Simulation summary

Formula & Space group & System & Theory & Remark & Result \\
\hline
the aqueous cleavage of the Ge-Ge bond of Ge(GeH3)2(OH)-GeH3 (a cluster model of germanium) by HF2⁻ with NH4⁺ & - & 3 further explicit waters, etchant at 1 mol/L, its parts already together, direct path with no adduct & r2SCAN-D4/SMD//B3LYP-D4 & this method missed its lab check; the change with temperature is unreliable; ωB97M-V's barriers for Ge and SiGe are far above those from measured etch rates & log10 of the reaction rate per bond in 1/s from the Eyring equation at 80 °C with the preassociated etchant complex at 1 M -7.4 \\
β-Si3N4(0001) with NH2 at 6.0 × 10¹⁴ cm⁻² and NH at 6.0 × 10¹⁴ cm⁻² & - & reaction NH2* + aniline → NHPh* + NH3 (surface group's replacement), lateral cell size 1.50 nm² & r2SCAN+rVV10 & not checked against measurements & adsorption energy prior to reaction (negative values indicate binding) -0.60 eV; net energy change from isolated reactants to isolated products 0.16 eV; reaction energy at the best site found, after byproduct desorption and relative to the separated reactants -0.28 eV; pre-desorption reaction energy E_rxn (vs. separated reactants) -0.11 eV; energy required to desorb the gaseous product 0.27 eV \\
SiO2(101) (α-cristobalite, 4.9 single silanols/nm²) & - & those unreacted O-H bonds that were held in place (5 per cell) around the step O-SiMe3* + MgCp2 → O-Mg(C5H5)* + Si(C5H5)Me3 (earlier: SiMe3(NMe2) binds at O-H and loses NMe2 as HNMe2), A_cell = 1.6 nm² & finite-field PBEsol & not checked against measurements; the product may have lower forms; each bond is taken as a local mode & sum of the infrared intensities of their stretching vibrations after the step, for light polarized along the surface normal 25 km/mol \\
bixbyite indium oxide & #206 & indium-site zinc next to indium-site tin, charge +1, spin 1/2, on the In site with 6 O at a mean 2.19 Å and the In site with 6 O at a mean 2.19 Å, about C1 symmetry, nucleus: O with 3 In at 2.17 to 2.27 Å, with the most spin & HSE06 & a lower, rearranged state exists & ¹⁷O isotropic hyperfine coupling constant -47.3 MHz; ¹⁷O anisotropic hfi parameter (A∥ − a)/2 -122 MHz; ¹⁷O CQ -13.0 MHz; η 0.06; ∫(ρ↑ − ρ↓) dV over the atom's Voronoi cell 0.819 electrons; Ns↑ − Ns↓ in the atom's PAW sphere 0.012 electrons \\
SiH2Cl2 on the Si-precovered (14.5 atoms nm⁻²), Si-terminated tetragonal WSi2(112) surface & - & lateral cell area: 1.24 nm² & RPBE//rev-vdW-DF2 & the same calculation in rev-vdW-DF2 missed its lab check on clean surfaces; the surface itself rearranges; the layer rearranges into a lower form than its reference; an adsorbed state may be short-lived; the search may have missed a lower arrangement of the layer & binding energy to the surface (negative if bound) -0.02 eV; adsorption energy difference from the bare surface (positive if weaker) -0.19 eV \\
ferroelectric orthorhombic hafnium oxide & - & hafnium-site zirconium next to oxygen-site nitrogen, charge 0, spin 1/2, on the O site with 3 Hf at a mean 2.10 Å, about C1 symmetry, nucleus: O with 4 Hf at 2.12 to 2.26 Å, 2.8 Å from the atom with the most spin & r2SCAN on HSE06 geometries & the electron may be partly the host's own; in a test radical the isotropic part was over 25% off the all-electron value & ¹⁷O isotropic hyperfine coupling constant -9.98 MHz; ¹⁷O anisotropic hfi parameter (A∥ − a)/2 -4.74 MHz \\
wurtzite GaN & P63mc & S on N's site next to a vacancy of Ga, charge +1, spin 3/2, about C3v symmetry, nucleus: Ga with 3 N at 1.92 to 1.93 Å and 1 S at 2.29 Å, 3.32 Å from the atom with the most spin, mean of 3 alike & PBEsol on HSE06 geometries & the ground state is unsure & nuclear quadrupole coupling constant (NQCC) of gallium-69 30.3 MHz; ∫(ρ↑ − ρ↓) dV over the atom's Voronoi cell 0.010 electrons \\
ordered In0.25Al0.75As & #215 & chlorine interstitial, atomically ordered alloy & DD-RSH-CAM & a lower state may be missing; this method missed its lab check & highest stable defect charge state 1 e; q_min (lowest stable charge state) -1 e \\